When one impact of a neutral 25 eV Br atom on rearranged configuration of F- and NH-bearing amorphous Si3N4 (incident along the normal, on a line that passes 1.77 Å from H 0.7 Å above the top and 1.30 Å from N at the top, slab at 0 K, depths below the host's highest atom, negative above it) is calculated with r²SCAN molecular dynamics (remark: one trajectory, not a mean; a learned potential made the glass), the projectile depth position (t = 1.2 fs) is -3.31 Å, the projectile depth position (t = 9.2 fs) is -2.68 Å, the projectile depth position (t = 17.3 fs) is -2.05 Å, the projectile depth position (t = 25.4 fs) is -1.43 Å, the projectile depth position (t = 35.1 fs) is -0.74 Å and the projectile depth position (t = 46 fs) is -0.12 Å.
We ran r2SCAN on CoAl (Pm-3m) (in hydrostatic tension) (remark: run without spin, though a magnetic state lies lower at the highest stress) and found that its separation of the cobalt–aluminum neighbours most extended by the load under a mean linear strain of 0% is 2.442 Å, its separation of the cobalt–aluminum neighbours most extended by the load under a mean linear strain of 0.8% is 2.462 Å, its separation of the cobalt–aluminum neighbours most extended by the load under a mean linear strain of 2% is 2.491 Å, its separation of the cobalt–aluminum neighbours most extended by the load under a mean linear strain of 4% is 2.540 Å, its separation of the cobalt–aluminum neighbours most extended by the load under a mean linear strain of 6% is 2.589 Å and its separation of the cobalt–aluminum neighbours most extended by the load under a mean linear strain of 8% is 2.637 Å.
When the band of the skeletal bend at N bonded to two C and two Cu (mixed with the antisymmetric Cu-N stretch of N bonded to two C and two Cu; the lower in wavenumber of 2 such; one mode per cell) at the reacting site after the step SiMe3(NMe2) → SiMe3* + NMe2* on clean Cu(111) (0.9 nm² cell) is calculated with r²SCAN+rVV10 (remark: not checked against measurements; the product may have lower forms), the infrared band strength per cell for out-of-plane polarisation is 0.0 km/mol.
We ran PBEsol ΔSCF on r²SCAN+rVV10 geometries on an N atom (in C4H13N2OTi; bonded to 2 C and Ti) of the adsorbed product of the step O-Ti(NMe2)3* + H2O → O-Ti(NMe2)2(OH)* + HNMe2 (earlier: Ti(NMe2)4 binds at O-H and loses NMe2 as HNMe2) on amorphous Ta2O5 with 4.7 OH groups/nm² (coverage 0.79 per nm²) (remark: not checked against measurements; one small patch, and a learned potential made the glass; the surface is metastable, as it has a lower form; the product may have lower forms) and found that its ΔE_B(N 1s) relative to N bound to 2 C and Ti in TDMAT vapor is 0.03 eV.
We ran RPBE on Ga transport along the coincidence interface of Rh(111) with α-Al2O3(0001), Al-terminated (matched at 3:1 surface cells, rotated by 30°, Al2O3 strained by -2.2% and -2.2%) (remark: the same calculation in r2SCAN missed its lab check; an idealized interface; the cell's two interfaces act on each other across the thin layer) and found that its relative stability of substitutional Ga (energy above the lowest-energy Ga state there) is 0.00 eV and its energy of substitutional Ga paired with an Rh-site vacancy, relative to the lowest-energy Ga state there is 0.32 eV.
When polar orthorhombic (space group No. 29) ZrO2 with Mg on 3.12% of cation sites, compensating V_O on 1.56% and uncompensated V_O on 1.56% of O sites (stress-free, one quasi-random Zr31MgO62 cell, single domain, axis 1 the long one and 3 along the polarization as counted from fluorite) is calculated with PBEsol (remark: not checked against measurements), the d33 is -3.0 pm/V, the d31 is -1.4 pm/V, the d32 is -3.0 pm/V, the d15 is -2.5 pm/V, the d24 is 10.9 pm/V and the effective piezoelectric coefficient d33,f of a clamped film along c is -4.44 pm/V.
When the gas-phase reaction SiF(NH2)3 + NH3 → Si(NH2)4 + HF is calculated with ωB97M-V//ωB97X-D3(BJ), the ΔH of reaction at 298 K is 93.0 kJ/mol, the molar Gibbs energy change on reaction at 100 °C and a pressure of 1 bar is 102.7 kJ/mol, the molar Gibbs energy change on reaction at 200 °C and a pressure of 1 bar is 105.0 kJ/mol, the molar Gibbs energy change on reaction at 300 °C and a pressure of 1 bar is 107.0 kJ/mol and the molar Gibbs energy change on reaction at 400 °C and a pressure of 1 bar is 108.9 kJ/mol.
When a Si vacancy in zircon (ZrSiO4) (net spin 1 μB at charge -1 and 0 μB at charge -2, in a metastable form at charge -2) is calculated with r2SCAN (remark: one charge is never the lowest (negative U); one vibration describes it poorly; such barriers missed their lab check, and real ones can be far lower), the E_b,n (classical, CC diagram, q = -1 before capture) is 0.26 eV, the Marcus-theory energy barrier to electron capture, initial charge -1 is 0.09 eV, the height of the crossing point above the initial-state minimum in the configuration coordinate diagram, hole capture at q = -2 is 0.35 eV and the Marcus barrier for hole capture in charge state -2 is 0.12 eV.
When the fourth intermediate in the aqueous cleavage of the Si-N bond of Si(NHSiH3)(NH2)2-NH2 (a cluster model of silicon nitride) by H3PO4 (3 further explicit waters, etchant at 1 mol/L, associative path; at this point: adduct) is calculated with B3LYP-D4/C-PCM, the d(Si–O) of the new bond is 1.638 Å and the angle between the newly bound group and the leaving group at the reaction center is 92 °.
We ran HSE06 on r²SCAN+rVV10 geometries on Pca2₁ HfO2 with Mg on 6.25% and Nb on 12.5% of the cation sites (stress-free, one quasi-random Hf26Nb4Mg2O64 cell, uniform polarization reversal with oxygen crossing the cation planes, through Pbcm) and found that its calculated band gap (at the transition state) is 4.0 eV.
We ran HSE06 on a defect pair of Al on the La site and an O vacancy in A-type La2O3 (charge -2, spin 1, on the O site with 4 La at a mean 2.39 Å, about C1 symmetry, nucleus: La with 6 O at 2.38 to 2.85 Å, 3.92 Å from the atom with the most spin) (remark: the ground state is unsure; probably depends on the cell's size) and found that its atomic spin population (Voronoi partitioning) is 0.173 electrons, its N_s↑ − N_s↓ in the atom's PAW sphere is 0.002 electrons, its spin-up minus spin-down p occupation in the atom's PAW sphere is 0.008 electrons, its atomic d spin population ρ_d (PAW sphere) is 0.057 electrons and its f-orbital spin population in the atom's PAW sphere is 0.011 electrons.
We ran r²SCAN + a Boltzmann size-effect model on orthorhombic CaNiIn4 (Cmcm) ((101) top surface, current in that plane and perpendicular to [10-1], single crystal with fully diffuse surfaces) (remark: not checked against measurements; its bulk resistivity comes from a calculation that missed its lab check) and found that its thin-film resistivity at 295 K and 5 nm thickness is 40.3 μΩ-cm, its thin-film resistivity at 295 K and 10 nm thickness is 31.2 μΩ-cm and its thin-film resistivity at 295 K and 20 nm thickness is 26.2 μΩ-cm.
We ran CCSD(T)//ωB97X-D3(BJ) on gaseous Pt(MeCp)Me (name: methyl(methylcyclopentadienyl)platinum) (remark: not checked against measurements; lacks the spin-orbit correction) and found that its vertical detachment energy (VDE) of the structurally rearranged anion is 2.38 eV.
We ran transition-state theory on RPBE with r²SCAN+rVV10's prefactor on Zn_1 on clean NiAl(110) (remark: the same calculation in r2SCAN+rVV10 missed its lab check on barriers) and found that its per-path rate constant for hopping in the lowest-barrier direction at 25 °C is 9.3e+08 s⁻¹, its per-path rate constant for hopping in the lowest-barrier direction at 100 °C is 5.3e+09 s⁻¹, its per-path rate constant for hopping in the lowest-barrier direction at 250 °C is 3.9e+10 s⁻¹ and its per-path rate constant for hopping in the lowest-barrier direction at 400 °C is 1.2e+11 s⁻¹.
When a ferroelectric Pca2_1 HfO2(001) film sandwiched between Mo(110) electrodes under short-circuit conditions (8 cation planes thick, bcc Mo strained to fit the film, abrupt single-domain model, polarization counted from cubic fluorite, with 1/2 N added for each outermost cation at its top interface, polarized away from the top interface) is calculated with r²SCAN+rVV10 (remark: not checked against measurements), the normal component of the zero-field polarization for the geometry of the film's central layers, measured from centrosymmetric cubic fluorite is 57.9 μC/cm2, the electric flux density at the center of the film is 59.0 μC/cm2, the relative change in out-of-plane lattice spacing from bulk to film center at the same in-plane lattice is -0.2 % and the average out-of-plane polar displacement of cations relative to anions in the bulk is 0.29 Å.
We ran r²SCAN ΔSCF on a Zn atom (neighbours O at 1.92, 2.06 and 2.19 Å; H at 1.65 Å; nearest metal Ga at 2.68 Å; 1.65 Å from the defect) at an O vacancy with one H 2.8 Å away (charge -1; as H on metal; the missing O was bonded to 2 Ga and 1 Zn; the metals nearest to the vacant site are Ga at 1.5 Å, Zn at 1.9 Å, Ga at 2.1 Å, Zn at 3.3 Å and Ga at 3.4 Å) in a-GaZnO (Ga:Zn = 1:1) (remark: not checked against measurements; a learned potential made the glass; metals trap two of the electrons; without the cell's charged background, about 0.2 eV higher per unit of positive charge) and found that its Zn 2p XPS binding energy shift vs. the mean over Zn atoms in the defect-free film is 0.34 eV.